[rev-vdW-DF2] uncoated RuAl(110) substrate, ordered monolayer of the phosphonic acid C11H23O3P (R-PO(OH)2 → RPO3H* + ½ H2, R = undec-10-enyl), molecular coverage 3.99 nm⁻², 1 per periodic cell (remark: r2SCAN+rVV10's magnetism here may be an artefact): number of gauche bonds in the tails = 0 per cell, mean number of bonds to the surface = 2 per molecule, bond length from the molecule's O to the surface's Al = 1.89 Å, bond length from the molecule's O to the surface's Ru = 2.22 Å